Computed values

| formula | space group | system | functional | remark | result |
|---|---|---|---|---|---|
| CdAu2GeTe2S2 | C2, #5 | - | r2SCAN+rVV10 | - | crystallographic density Dx 7.16 g/cm3; energy above the lowest-energy combination of other phases 131 meV/atom; crystal binding energy relative to isolated atoms 3.18 eV per atom |
| Ti-Cu-Al compound TiCu3Al | R-3m, #166 | - | DFT (r2SCAN) | - | shear modulus 41 GPa; elastic modulus 112 GPa |
| Nb4Zn2C | Fd-3m | - | DFT (r2SCAN) | - | shear modulus 90 GPa; elastic modulus 235 GPa |
| Y3Ni4As4 | Immm | - | DFT (r2SCAN) | - | crystallographic density Dx 7.34 g/cm3; energy above the lowest-energy combination of other phases 97 meV/atom; crystal binding energy relative to isolated atoms 4.84 eV per atom; total DOS at the Fermi energy 0.35 per eV per atom |
| chalcopyrite CdSiAs2 | - | neutral vacancy on the Cd sublattice | r2SCAN with the RPA's correction | - | formation energy of a neutral vacancy of the least electronegative element, including the random phase approximation correction 2.42 eV |
| MgAl2GeN4 | I-42m, #121 | neutral vacancy on the Al sublattice | DFT (r2SCAN) | - | vacancy-induced change in total magnetic moment 3 μ_B |
| In-Al-Bi compound InAlBi2 | I-42d, #122 | - | r2SCAN+rVV10 | 72% if the elements aren't told apart | proportion of the equilibrium particle surface occupied by the dominant facet type 48 % |
| Mn3Ni12Sb | Im-3m | - | DFT (r2SCAN) | - | net spin moment 1.1 μ_B/atom |
| gadolinium scandium oxide GdScO3 | P6_3cm, #185 | (11-20) slab | DFT (r2SCAN) | - | specific surface energy 1.1 J m⁻² |
| Ca2Au3As | Cmce | (131) surface | DFT (r2SCAN) | - | specific surface energy 0.8 J m⁻² |
| Ba-Pd compound Ba4Pd | P2/m, #10 | - | r2SCAN+rVV10 | - | crystallographic density Dx 4.15 g/cm3; energy above the lowest-energy combination of other phases -13 meV/atom; crystal binding energy relative to isolated atoms 2.94 eV per atom; total DOS at the Fermi energy 0.48 per eV per atom |
| delafossite CuInO2 | - | bands: hse06, direction: fastest, kelvin: 300, field: 100, length: 50 | ensemble Monte Carlo (on r2SCAN's valleys corrected by HSE06) | - | electron drift velocity at 100 kV/cm 1.00 10⁷ cm/s; mean electron energy ⟨E⟩ (F = 100 kV/cm) 0.062 eV; mean electron velocity over the first 50 nm of travel (E = 100 kV/cm) 0.94 10⁷ cm/s; electron drift mobility in the field direction from Monte Carlo simulation 190 cm2/V·s |